DFT results

With r²SCAN+D3(BJ), we obtain for a neutral O vacancy defect (v_O) (site 4 of 5) in La3Ti4O12 (Amm2) (38-atom supercell, referenced to the pure elements) a formation enthalpy of 6.58 eV.

With PET-OMat-S (machine-learned potential), we obtain for a neutral Si vacancy defect (v_Si) (9-fold site) in Co6ZrSi4 (P-6m2) (33-atom supercell, referenced to the pure elements) a formation enthalpy of 4.05 eV.

With optB88-vdW, we obtain for a neutral Te vacancy in La2TeH4 (R-3m) (49-atom cell, from the pure elements) (remark: doubtful: it includes the strain energy of another functional's geometry) a formation enthalpy of 3.85 eV.

Calculations on neutral Pd on the Bi site (Pd_Bi) in Ca2Pd3Bi (R-3m) (24-atom supercell, referenced to the pure elements) with PET-OMat-S (machine-learned potential) yield a formation enthalpy of -0.47 eV.

Calculations on a neutral interstitial Cu atom (Cu_i) in Li2InAlSe4 (I-42m) (40-atom supercell, referenced to the pure elements) with PET-OMat-S (machine-learned potential) yield a formation enthalpy of 0.93 eV.

With r²SCAN, we obtain for a neutral Rh vacancy defect (v_Rh) (5-fold site) in Rh4NiSi2 (R-3m) (28-atom supercell, referenced to the pure elements) a formation enthalpy of 0.48 eV.

With MACE-MPA-0 (machine-learned potential), we obtain for a neutral In vacancy defect (v_In) (site 2 of 7) in In7NAs6 (R3m) (42-atom supercell, referenced to the pure elements) a formation enthalpy of 1.28 eV.

With AM05, we obtain for a neutral interstitial Li atom (Li_i) in KInP (C2/m) (36-atom supercell, referenced to the pure elements) (remark: doubtful: it includes the strain energy of another functional's geometry) a formation enthalpy of 0.79 eV.

Calculations on a neutral Si vacancy defect (Va_Si) (site 2 of 2) in V12NiSi3 (Pmmm) (32-atom supercell, referenced to the pure elements) with HSE06 (remark: doubtful: it includes the strain energy of another functional's geometry) yield a formation enthalpy of 5.00 eV.

Calculations on a neutral Ir vacancy defect (v_Ir) (next to 12 Ir) in Ir3Ni (P-6m2) (36-atom supercell, Ir-rich conditions) with GGA-PBEsol yield a formation enthalpy of 1.23 eV.

Calculations on a neutral Si vacancy (next to 5 Hf, 1 Mo and 3 Ta) in Hf2TaMoSi2 (Pmn21) (24-atom cell, from the pure elements) with r²SCAN+D3(BJ) yield a formation enthalpy of 4.54 eV.

With mBEEF, we obtain for a neutral Au vacancy defect (v_Au) (site 1 of 3) in Sr2Au4InGa3 (P-4m2) (30-atom supercell, referenced to the pure elements) (remark: doubtful: it includes the strain energy of another functional's geometry) a formation enthalpy of 1.40 eV.

With r²SCAN+SOC, we obtain for neutral Nb on the Hf site (Nb_Hf) (site 2 of 3) in Hf3Ta2NbN6 (P3m1) (48-atom supercell, referenced to the pure elements) (remark: doubtful: it includes the strain energy of another functional's geometry) a formation enthalpy of 1.02 eV.

With SevenNet-0+D3(BJ) (machine-learned potential), we obtain for a neutral Cl vacancy in Cs2RuCl2Br4 (I4/mmm) (36-atom cell, from the pure elements) (remark: doubtful: it relaxed to a cell whose proportions differ from the given one's by over 8%) a formation enthalpy of 1.34 eV.

Calculations on a neutral In vacancy defect (v_In) in Mg5ZnIn2 (C2/m) (32-atom supercell, referenced to the pure elements) with GGA-PBEsol yield a formation enthalpy of 0.84 eV.

With r²SCAN-L, we obtain for a neutral Ir vacancy defect (v_Ir) (site 2 of 2) in Ti6Ir7Al16 (Fm-3m) (29-atom supercell, referenced to the pure elements) a formation enthalpy of 3.46 eV.

With r²SCAN, we obtain for neutral Ca on the Ni site (Ca_Ni) in CaNi4Al8 (C2/m) (26-atom supercell, referenced to the pure elements) a formation enthalpy of 4.89 eV.

Calculations on neutral Ge on the Si site (Ge_Si) (site 5 of 7) in GeSi7C7Sn (Cm) (48-atom supercell, referenced to the pure elements) with r²SCAN yield a formation enthalpy of 1.11 eV.

With HSE06, we obtain for a neutral interstitial Cu atom (Cu_i) in Ge7C (Imm2) (32-atom supercell, C-rich conditions) (remark: doubtful: it includes the strain energy of another functional's geometry) a formation enthalpy of 0.93 eV.

With HSE06, we obtain for a neutral O vacancy defect (v_O) (3-fold site) in Sr2Fe3O3S2 (Pbam) (40-atom supercell, referenced to the pure elements) (remark: doubtful: it includes the strain energy of another functional's geometry) a formation enthalpy of 3.88 eV.

Calculations on a neutral Se vacancy in Zn2SnSe4 (P-42m) (28-atom cell, from the pure elements) with r²SCAN yield a formation enthalpy of 1.81 eV.

Calculations on a neutral Pt vacancy (next to 3 Se and 3 Te) in Pt2Se3Te (P1) (36-atom cell, from the pure elements) with r²SCAN+D3(BJ) yield a formation enthalpy of 2.57 eV.

With LDA, we obtain for a neutral Ge vacancy (site 4 of 6) in SnGe6Se3Te4 (Cm) (42-atom cell, from the pure elements) (remark: doubtful: it includes the strain energy of another functional's geometry) a formation enthalpy of 0.96 eV.

With r²SCAN, we obtain for a neutral interstitial C atom (C_i) in BaGa (I4/mmm) (64-atom supercell, Ba-rich conditions) a formation enthalpy of 1.25 eV.